Crystal; Case; Theory; Remark; Result
the sublimation 1/2 Ga2(tBu)4(CH5N2)2(s) → GaC9H23N2(g) (CH5N2 has SMILES C[N-]N); molecular crystal, space group P21/c, 2 formula units per primitive cell, hypothetical packing copied from the Al analogue, an ordered model of a disordered crystal; r²SCAN-D4//rev-vdW-DF2; the same calculation in rev-vdW-DF2 missed its lab check on differences between like compounds; "magnitude of the static lattice energy (vibrations neglected) 147.2 kJ/mol; Δ_subH at 298 K 143.4 kJ/mol"
solid In(C8H7F3NO2)3 (C8H7F3NO2 has SMILES Cc1nc(C=C([O-])C(F)(F)F)oc1C); molecular crystal, space group Pbca, 8 formula units per primitive cell, hypothetical packing copied from the Al analogue; r²SCAN-D4//rev-vdW-DF2; the same calculation in rev-vdW-DF2 missed its lab check on differences between like compounds; "magnitude of the static lattice energy (vibrations neglected) 160.6 kJ/mol; sublimation enthalpy at 298 K from the static energy with a −2RT correction 155.6 kJ/mol; DFT-D4 dispersion term in the electronic sublimation energy 104.1 kJ/mol"
solid Re(C12H21N2)O3 (C12H21N2 has SMILES Cc1c(C(C)(C)C)n[n-]c1C(C)(C)C); P21/c molecular crystal with 4 formula units in the primitive unit cell; PBE0-D4//rev-vdW-DF2; the same calculation in rev-vdW-DF2 missed its lab check on differences between like compounds; "magnitude of the static lattice energy (vibrations neglected) 119.1 kJ/mol; sublimation enthalpy at 298 K from the static energy with a −2RT correction 114.1 kJ/mol; DFT-D4 dispersion term in the electronic sublimation energy 114.0 kJ/mol"
solid Co(C9H18N)4 (C9H18N has SMILES CC(C)(C)C(=[N-])C(C)(C)C); P-1 molecular crystal with 2 formula units in the primitive unit cell; PBE0-D4//rev-vdW-DF2; "the same calculation in rev-vdW-DF2 missed its lab check on differences between like compounds; the functionals differ unusually, so an electronic state is unsure"; "magnitude of the static lattice energy (vibrations neglected) 121.8 kJ/mol; sublimation enthalpy at 298 K from the static energy with a −2RT correction 116.8 kJ/mol; DFT-D4 dispersion term in the electronic sublimation energy 163.7 kJ/mol"
sublimation Zn3(C5H12N3)3(Et)3(s) → Zn3(C5H12N3)3(Et)3(g) (C5H12N3 has SMILES CN(C)C(=[N-])N(C)C); P-1 molecular crystal with 2 formula units in the primitive unit cell; r²SCAN+rVV10//rev-vdW-DF2; the same calculation in rev-vdW-DF2 missed its lab check on differences between like compounds; "magnitude of the static lattice energy (vibrations neglected) 181.6 kJ/mol; sublimation enthalpy at 298 K from the static energy with a −2RT correction 176.6 kJ/mol"
solid W(C8H10O2)(CO)3 (C8H10O2 has SMILES COc1cccc(OC)c1); molecular crystal, space group Pnma, Z = 8, hypothetical packing taken from the Cr analogue; rev-vdW-DF2; "this method missed its lab check on differences between like compounds; this functional's sublimation energies depend on the pseudopotentials"; "magnitude of the static lattice energy (vibrations neglected) 132.8 kJ/mol; sublimation enthalpy at 298 K from the static energy with a −2RT correction 127.9 kJ/mol; static sublimation energy without molecular relaxation 137.5 kJ/mol; energy change on relaxing an isolated molecule from its crystal geometry -4.6 kJ/mol"
sublimation Bi2(Et)4(s) → Bi2(Et)4(g); P21/c molecular crystal with 2 formula units in the primitive unit cell; r²SCAN-D4//rev-vdW-DF2; the same calculation in rev-vdW-DF2 missed its lab check on differences between like compounds; "magnitude of the static lattice energy (vibrations neglected) 94.6 kJ/mol; Δ_subH at 298 K 90.9 kJ/mol; DFT-D4 dispersion term in the electronic sublimation energy 60.8 kJ/mol"
solid Ta(iPr-amd)(C5Me5)(NtBu); crystallizing as discrete molecules in P212121, with Z = 4 for the primitive cell; rev-vdW-DF2; "this method missed its lab check on differences between like compounds; this functional's sublimation energies depend on the pseudopotentials"; "magnitude of the static lattice energy (vibrations neglected) 132.8 kJ/mol; sublimation enthalpy at 298 K from the static energy with a −2RT correction 127.9 kJ/mol; static sublimation energy without molecular relaxation 136.8 kJ/mol; energy change on relaxing an isolated molecule from its crystal geometry -3.9 kJ/mol"
solid Zn(C13H22N)(Et) (C13H22N has SMILES Cc1c(C)c(CCN(C)C)[c-](C)c1C); P21/c molecular crystal with 8 formula units in the primitive unit cell; r²SCAN-D4//rev-vdW-DF2; "the same calculation in rev-vdW-DF2 missed its lab check on differences between like compounds; the molecule's bonding changes as it leaves the crystal"; "magnitude of the static lattice energy (vibrations neglected) 107.5 kJ/mol; sublimation enthalpy at 298 K from the static energy with a −2RT correction 102.5 kJ/mol; DFT-D4 dispersion term in the electronic sublimation energy 66.8 kJ/mol"
solid Co(C13H24N2)(CH2SiMe3)2 (C13H24N2 has SMILES Cc1c(C)[n+](C(C)(C)C)[c-]n1C(C)(C)C, CH2SiMe3 has SMILES C[Si](C)(C)[CH2-]); P21/c molecular crystal with 4 formula units in the primitive unit cell; r²SCAN+rVV10//rev-vdW-DF2; the same calculation in rev-vdW-DF2 missed its lab check on differences between like compounds; "magnitude of the static lattice energy (vibrations neglected) 163.0 kJ/mol; sublimation enthalpy at 298 K from the static energy with a −2RT correction 158.0 kJ/mol"
sublimation 1/2 Ti2(C7H17N2O)4O2(s) → TiC14H34N4O3(g) (C7H17N2O has SMILES CN(C)CC([O-])CN(C)C); molecular crystal, C2/c, Z = 2 (primitive cell), ordered model of the disordered structure; PBE0-D4//rev-vdW-DF2; the same calculation in rev-vdW-DF2 missed its lab check on differences between like compounds; "magnitude of the static lattice energy (vibrations neglected) 187.8 kJ/mol; sublimation enthalpy at 298 K from the static energy with a −2RT correction 182.8 kJ/mol"
solid Ru(C20H28) (C20H28 has SMILES CC(C)(C)C([c-]1cccc1)C([c-]1cccc1)C(C)(C)C); molecular crystal, space group P21212, 2 formula units per primitive cell, an ordered model of a disordered crystal; r²SCAN-D4//rev-vdW-DF2; the same calculation in rev-vdW-DF2 missed its lab check on differences between like compounds; "magnitude of the static lattice energy (vibrations neglected) 107.0 kJ/mol; Δ_subH at 298 K 102.7 kJ/mol; DFT-D4 dispersion term in the electronic sublimation energy 75.3 kJ/mol"
solid Os(C10H16)(cod) (C10H16 has SMILES C=C[CH-]CCC(C)=C([CH2-])C); molecular crystal, space group Pbca, 8 formula units per primitive cell, hypothetical packing copied from the Ru analogue; r²SCAN-D4//rev-vdW-DF2; the same calculation in rev-vdW-DF2 missed its lab check on differences between like compounds; "magnitude of the static lattice energy (vibrations neglected) 104.0 kJ/mol; sublimation enthalpy at 298 K from the static energy with a −2RT correction 99.1 kJ/mol; DFT-D4 dispersion term in the electronic sublimation energy 74.5 kJ/mol"
solid Fe(C10H14O2)(CO)3 (C10H14O2 has SMILES CCCC(=O)OC1=CC=CCC1); molecular crystal, space group P21/c, 4 formula units per primitive cell; PBE0-D4//rev-vdW-DF2; the same calculation in rev-vdW-DF2 missed its lab check on differences between like compounds; "magnitude of the static lattice energy (vibrations neglected) 92.6 kJ/mol; Δ_subH at 298 K 87.3 kJ/mol; DFT-D4 dispersion term in the electronic sublimation energy 102.7 kJ/mol"
solid Lu(hmds)(C5Me5)2; molecular crystal, space group P-3, 6 formula units per primitive cell, hypothetical packing copied from the La analogue; PBE0-D4//rev-vdW-DF2; the same calculation in rev-vdW-DF2 missed its lab check on differences between like compounds; "magnitude of the static lattice energy (vibrations neglected) 118.6 kJ/mol; sublimation enthalpy at 298 K from the static energy with a −2RT correction 113.6 kJ/mol; DFT-D4 dispersion term in the electronic sublimation energy 146.4 kJ/mol"
solid Sm(C4H14NSi2)3(thf)2 (C4H14NSi2 has SMILES C[SiH](C)[N-][SiH](C)C); P21/c molecular crystal with 4 formula units in the primitive unit cell; PBE0-D4//rev-vdW-DF2; the same calculation in rev-vdW-DF2 missed its lab check on differences between like compounds; "magnitude of the static lattice energy (vibrations neglected) 146.8 kJ/mol; sublimation enthalpy at 298 K from the static energy with a −2RT correction 141.8 kJ/mol; DFT-D4 dispersion term in the electronic sublimation energy 168.4 kJ/mol"
solid Al(C13H25N2)(C4H9)2 (C13H25N2 has SMILES CC(=CC(C)=NC(C)(C)C)[N-]C(C)(C)C, C4H9 has SMILES [CH2-]C(C)C); P21/c molecular crystal with 4 formula units in the primitive unit cell; PBE0-D4//rev-vdW-DF2; the same calculation in rev-vdW-DF2 missed its lab check on differences between like compounds; "magnitude of the static lattice energy (vibrations neglected) 108.7 kJ/mol; sublimation enthalpy at 298 K from the static energy with a −2RT correction 103.7 kJ/mol; DFT-D4 dispersion term in the electronic sublimation energy 128.9 kJ/mol"
sublimation 1/2 In2(C8H15N2)2(Et)4(s) → InC12H25N2(g) (C8H15N2 has SMILES CCC(C)N=C1CCC[N-]1); molecular crystal, SG P21/c, 2 f.u./primitive cell, hypothetical packing modeled on the Al analog; r²SCAN-D4//rev-vdW-DF2; "the same calculation in rev-vdW-DF2 missed its lab check on differences between like compounds; the real compound may be bridged, and far less volatile"; "magnitude of the static lattice energy (vibrations neglected) 111.9 kJ/mol; sublimation enthalpy at 298 K from the static energy with a −2RT correction 107.0 kJ/mol"